Computed values

otherwise pristine 2×1-reconstructed silicon (001) surface, band of the bend of SiH bonded to Ge and two Si (the higher in wavenumber of 2 such; one mode per cell) at the reacting site before the step H* + Cl* → HCl(g) (at the two atoms of one dimer (Si-H and Ge-Cl)), cell area 2.4 nm²
functional: DFT-PBEsol
remark: not checked against measurements; rough, from few k-points
infrared intensity (per cell, summed over both in-plane directions): 720 km/mol

α-cristobalite SiO2(101) with 4.9 single silanols per nm², band of the torsion of NH2 bonded to Hf (mixed with the motion of the slab's own bonds; one mode per cell) at the reacting site after the step O-HfCl3* + NH3 → O-HfCl2(NH2)* + HCl (earlier: HfCl4 binds at O-H and loses Cl as HCl), 1.6 nm² cell
functional: r²SCAN+rVV10
remark: not checked against measurements; the product may have lower forms; less sure, as it couples to atoms that were held
infrared intensity (per cell, field normal to the surface): 0.9 km/mol

clean (0001) surface of the β polymorph of Si3N4, band of the antisymmetric C-H stretch of CH3 bonded to C (6 modes per cell) at the reacting site after the step Hf(NEtMe)4 → Hf(NEtMe)3* + NEtMe*, cell area 1.5 nm²
functional: DFT-PBEsol
remark: not checked against measurements; the product may have lower forms
infrared intensity (per cell, field normal to the surface): 9.9 km/mol